| crystal | system | functional | remark | result |
|---|---|---|---|---|
| clean W(110) | reaction [O]* + Mo(CO)6 → [O]Mo(CO)5* + CO at a full inhibitor layer of CF3COOH (bound by CF3COOH → C2OF3* + O* + ½ H2; 3.4 per nm²), 1.48 nm² cell, gas at 10 Pa | transition-state theory on rev-vdW-DF2//r²SCAN+rVV10 | not checked against measurements; no saddle was found; the products lie above the transition state; with estimated vibrations | log10 of the net rate per site in s⁻¹, ignoring competing reactions (150 °C) -12.5; log10 of the net rate per site in s⁻¹, ignoring competing reactions (250 °C) -9.6; log10 of the net rate per site in s⁻¹, ignoring competing reactions (350 °C) -7.7 |
| amorphous Si$_{3}$N$_{4}$ with surface densities of 4.3 NH$_{2}$ and 4.3 NH per nm² | reaction [C4H7O]H* + RuO4 → [C4H7O]ORuO2(OH)* at a full inhibitor layer of butanal (bound by butanal → C4H8O*; 0.9 per nm²), 1.16 nm² cell, gas at 10 Pa | transition-state theory on r²SCAN+rVV10 | not checked against measurements; its edge-sharing tetrahedra may be unusually reactive; one patch of a glass that a learned potential made; the slab has a lower form; with estimated vibrations | log10 of the net rate per site in s⁻¹, ignoring competing reactions (150 °C) 3.6; log10 of the net rate per site in s⁻¹, ignoring competing reactions (250 °C) 3.1; log10 of the net rate per site in s⁻¹, ignoring competing reactions (350 °C) 2.9 |
| amorphous HfO2 with 6.7 OH per nm² | reaction O-H* + HfCp2Cl2 → O-Hf(C5H5)Cl2* + CpH (HfCp2Cl2 = dichlorobis(cyclopentadienyl)hafnium) at a full inhibitor layer of bis(dimethylamino)dimethylsilane (bound by SiMe2(NMe2)2 + H* → SiC4H12N* + C2H7N; 1.7 per nm²), less one molecule per cell,, 1.19 nm² cell, gas at 10 Pa | transition-state theory on ωB97M-V//r²SCAN+rVV10 | not checked against measurements; from a constrained structure, not a true saddle; one patch of a glass that a learned potential made; with estimated vibrations | log10 of the net rate per site in s⁻¹, ignoring competing reactions (150 °C) -16.5; log10 of the net rate per site in s⁻¹, ignoring competing reactions (250 °C) -11.8; log10 of the net rate per site in s⁻¹, ignoring competing reactions (350 °C) -10.1 |
| clean Cu(111) | reaction [CH2O3S]H* + RuO4 → [CH2O3S]ORuO2(OH)* at a full inhibitor layer of methanesulfonic acid (bound by MeSO3H → CH3SO3* + ½ H2; 5.4 per nm²), 1.48 nm² cell, gas at 10 Pa | transition-state theory on rev-vdW-DF2//r²SCAN+rVV10 | not checked against measurements; an unconfirmed saddle; the adsorbed precursor is ionized, so this holds only at about one per cell; the reference layer relaxed to a lower form; with estimated vibrations | log10 of the net rate per site in s⁻¹, ignoring competing reactions (150 °C) -10.8; log10 of the net rate per site in s⁻¹, ignoring competing reactions (250 °C) -8.7; log10 of the net rate per site in s⁻¹, ignoring competing reactions (350 °C) -7.3 |
| clean Ru(0001) | reaction Ru(EtCp)(dmpd) → C14H19Ru* + H* (by C-H scission; Ru(EtCp)(dmpd) = (2,4-dimethylpentadienyl)(ethylcyclopentadienyl)ruthenium) at a full inhibitor layer of acetylacetone (enol) (bound by Hacac → C5H7O2* + ½ H2; 2.5 per nm²), less one molecule per cell,, 1.57 nm² cell, gas at 10 Pa | transition-state theory on rev-vdW-DF2//r²SCAN+rVV10 | not checked against measurements; assumes that the H is carried off; with estimated vibrations | log10 of the net rate per site in s⁻¹, ignoring competing reactions (150 °C) 3.3; log10 of the net rate per site in s⁻¹, ignoring competing reactions (250 °C) 2.5; log10 of the net rate per site in s⁻¹, ignoring competing reactions (350 °C) 2.0 |
| amorphous SiO$_{2}$ with 4.1 OH per 100 Å² of surface | reaction O-H* + Ru(EtCp)2 → O-Ru(EtCp)* + EtCpH (Ru(EtCp)2 = bis(ethylcyclopentadienyl)ruthenium) at a full inhibitor layer of 1,3-dimethylimidazol-2-ylidene (bound by IMe + H* → C5H9N2*; 0.7 per nm²), 1.45 nm² cell, gas at 10 Pa | transition-state theory on r²SCAN+rVV10 | not checked against measurements; one patch of a glass that a learned potential made; the product can fall back, so it assumes a further step that takes 1 s; the slab has a lower form; with estimated vibrations | log10 of the net rate per site in s⁻¹, ignoring competing reactions (150 °C) -18.5; log10 of the net rate per site in s⁻¹, ignoring competing reactions (250 °C) -17.4; log10 of the net rate per site in s⁻¹, ignoring competing reactions (350 °C) -14.5 |
| amorphous Al2O3 with 7.2 OH per nm² | reaction O-H* + MoO2Cl2 → O-MoO2Cl* + HCl at a full inhibitor layer of (diethylamino)trimethylsilane (bound by SiMe3(NEt2) + H* → SiC3H9* + C4H11N; 2.7 per nm²), 1.11 nm² cell, gas at 10 Pa | transition-state theory on HSE06-D3(BJ)//r²SCAN+rVV10 | not checked against measurements; one patch of a glass that a learned potential made; the slab has a lower form; with estimated vibrations | log10 of the net rate per site in s⁻¹, ignoring competing reactions (250 °C) -0.9; log10 of the net rate per site in s⁻¹, ignoring competing reactions (400 °C) -1.0; log10 of the net rate per site in s⁻¹, ignoring competing reactions (550 °C) -1.0 |
| TiN(100) (clean surface) | reaction Hf(NO3)4 → HfN3O9* + NO3* (in which further bonds part too), 1.16 nm² cell, gas at 10 Pa | transition-state theory on optB88-vdW//r²SCAN+rVV10 | r2SCAN+rVV10 missed its lab check on sticking probabilities; a lower, reacted state exists; an upper limit; no saddle was found; other bonds change too; the adsorbed molecule has a nearly broken bond | log10 of the net rate per site in s⁻¹, ignoring competing reactions (150 °C) 4.1; log10 of the net rate per site in s⁻¹, ignoring competing reactions (250 °C) 4.0; log10 of the net rate per site in s⁻¹, ignoring competing reactions (350 °C) 4.0; log10 of the net rate per site in s⁻¹, ignoring competing reactions (450 °C) 4.0 |
| hydroxylated wurtzite ZnO(0001), with 5.6 bridging OH per nm² | reaction Hf(NMe2)4 → Hf(NMe2)3* + NMe2* (with further changes of bonds; Hf(NMe2)4 = tetrakis(dimethylamido)hafnium), 1.08 nm² cell, gas at 10 Pa | transition-state theory on HSE06-D3(BJ)//r²SCAN+rVV10 | r2SCAN+rVV10 missed its lab check on sticking probabilities; crowded by its periodic images; includes a rearrangement of the surface; other bonds change too; the polar slab has an unscreened field; the saddle may be that of another motion; with estimated vibrations | log10 of the net rate per site in s⁻¹, ignoring competing reactions (150 °C) 4.1; log10 of the net rate per site in s⁻¹, ignoring competing reactions (250 °C) 4.1; log10 of the net rate per site in s⁻¹, ignoring competing reactions (350 °C) 4.0; log10 of the net rate per site in s⁻¹, ignoring competing reactions (450 °C) 4.0 |
| clean Mo(110) | reaction Hf(NMe2)4 → C8H23HfN4* + H* (by C-H scission; Hf(NMe2)4 = tetrakis(dimethylamido)hafnium) at a full inhibitor layer of butylphosphonic acid (bound by BuPO3H2 → PC4H10O3* + ½ H2; 5.9 per nm²), less one molecule per cell,, 1.54 nm² cell, gas at 10 Pa | transition-state theory on optB88-vdW//r²SCAN+rVV10 | not checked against measurements; a structure isn't fully relaxed; from a constrained structure, not a true saddle; the final products' energy is unknown; the inhibitors move aside, over an unknown barrier; the reference layer relaxed to a lower form; with estimated vibrations | log10 of the net rate per site in s⁻¹, ignoring competing reactions (150 °C) -84.0; log10 of the net rate per site in s⁻¹, ignoring competing reactions (250 °C) -69.1; log10 of the net rate per site in s⁻¹, ignoring competing reactions (350 °C) -59.0 |
| 2×1 reconstruction of the Si$_{0.5}$Ge$_{0.5}$ (100) surface terminated with one hydrogen per dimerized atom | reaction Ge-H* + SiHCl3 → Ge-SiHCl2* + HCl, 1.22 nm² cell, gas at 10 Pa | transition-state theory on rev-vdW-DF2//r²SCAN+rVV10 | this method missed its lab check on sticking probabilities; an upper limit; one random arrangement of the alloy; other bonds change too; with estimated vibrations | log10 of the net rate per site in s⁻¹, ignoring competing reactions (150 °C) -15.3; log10 of the net rate per site in s⁻¹, ignoring competing reactions (250 °C) -12.3; log10 of the net rate per site in s⁻¹, ignoring competing reactions (350 °C) -10.2; log10 of the net rate per site in s⁻¹, ignoring competing reactions (450 °C) -8.7 |
| amorphous Si$_{2}$N$_{2}$O substrate exposing 1.7 NH$_{2}$, 3.4 OH and 3.4 NH sites per square nanometer | reaction N-H* + SiHCl3 → N-SiHCl2* + HCl, 1.18 nm² cell, gas at 10 Pa | transition-state theory on ωB97M-V//r²SCAN+rVV10 | r2SCAN+rVV10 missed its lab check on sticking probabilities; includes a surface proton's move; its edge-sharing tetrahedra may be unusually reactive; one patch of a glass that a learned potential made; the product isn't quite the equation's; the slab has a lower form; with estimated vibrations | log10 of the net rate per site in s⁻¹, ignoring competing reactions (150 °C) -0.9; log10 of the net rate per site in s⁻¹, ignoring competing reactions (250 °C) -0.8; log10 of the net rate per site in s⁻¹, ignoring competing reactions (350 °C) -0.8; log10 of the net rate per site in s⁻¹, ignoring competing reactions (450 °C) -0.7 |